DFT results

When orthorhombic UCsF5 (Imma) is calculated with r²SCAN+U, the electric field gradient Vzz at Cs is -6.12 ×10²¹ V/m², the EFG asymmetry (Cs) is 0.60, the magnitude of e²qQ/h at the Cs site is 0.507 MHz and the highest NQR transition frequency for Cs is 0.105 MHz. When orthorhombic CuDy2BaO5 (Pnma) is calculated with r2SCAN meta-GGA, the heat of formation is -3.02 eV atom⁻¹. We ran r2SCAN meta-GGA on tetragonal AgSr3 (P4/mmm) and found that its average Bader charge of Sr is 0.58 e and its average Bader charge of Ag is -1.73 e. When rhombohedral In3Ca4 (R-3m) is calculated with r2SCAN meta-GGA, the heat of formation is -0.48 eV atom⁻¹.